Al2 Cu2 Hf2 Ni1 Rh1 (No. 115) was studied in DFT (r2SCAN), where its lattice parameter a equals 4.356 Å and its unit-cell edge length c equals 6.183 Å. A (001) slab of Ti₂NbPd₈ intermetallic (No. 12) (12.0 Å thick film) was studied in hybrid DFT (HSE06), where its vacuum work function equals 4.0 eV. Within hybrid DFT (HSE06), a neutral missing Sr atom (8-fold site) in Sr₅Ga₂Sn intermetallic (No. 69) (32-atom simulation cell, with respect to the elemental phases) (remark: doubtful: it includes the strain energy of another functional's geometry) is found to have a ΔEf of 1.5 eV. A (112̄0) slab of IrPd₅ intermetallic (No. 187) (4.1 Å thick film) was studied in DFT-PBEsol, where its vacuum work function equals 4.8 eV. Sb substituting for As (site 1 of 2) in In2Al3PAs4 (I-4m2) (1 in 12) was studied in r2SCAN+SOC (remark: doubtful: it includes the strain energy of another functional's geometry), where its substitutional energy equals 0.8 eV. Within MACE-MPA-0 (machine-learned potential), Y₃NiIn₂Ga₃ intermetallic (No. 189) is found to have a C44 of 55.67 GPa, a Hill-averaged Poisson ratio of 0.304, an isotropic aggregate VP of 4.125 km/s, a polycrystalline transverse sound velocity of 2.190 km/s and a Debye temperature from elastic constants of 261.0 K. Within DFT-PBEsol, Ta₇Ag intermetallic (No. 229) is found to have a bulk elastic modulus of 203 GPa. Within vdW-DF3-opt2, a (100) slab of SrAu₂Ag₂ intermetallic (No. 139) (8.3 Å thick film) (remark: doubtful) is found to have a DOS near EF (about ±0.2 eV) of 0.454 states/eV per atom. Within rVV10, an isolated sheet of Mo2 S3 Se1 (No. 26) (N = 3 layers) is found to have an energy of cleavage of 0.5 J m-2. A neutral Ca vacancy (7-fold site) in Ca4Cu (P-1) (30-atom cell) was studied in DFT (r2SCAN), where its DOS near EF (about ±0.4 eV) equals 0.881 states/eV per atom. Within DD-r2SCANH, Mg4 S5 Te3 Zn4 (No. 156) is found to have a theoretical max. energy gap near EF of 1.668 eV and a theoretical energy gap between occupied and unoccupied states of 1.668 eV. The (100) surface of Pb2Sn2S3Te (P-1) (20.7 Å film) was studied in hybrid DFT (HSE06) (remark: doubtful: the cells may differ in a second way, such as a distortion that only some of them made, so their differences needn't come from the stated change), where its electron affinity χ equals 4.2 eV.